DFT results

NiCu intermetallic in C2/m, monoclinic by GGA-PBE -> formation energy 0.03 eV/atom
CoCuGeSi in Pm, monoclinic by r²SCAN (remark: doubtful: it includes the strain energy of another functional's geometry) -> formation energy -0.07 eV/atom
hafnium zirconium titanium nitride Hf₃ZrTi₂N₆ in Pm, monoclinic by PET-OMAD-S (machine-learned potential) -> formation energy -1.93 eV/atom
molybdenum tin sulfide MoSnS₄ in Cmmm, orthorhombic by GGA-PBEsol -> formation energy -0.32 eV/atom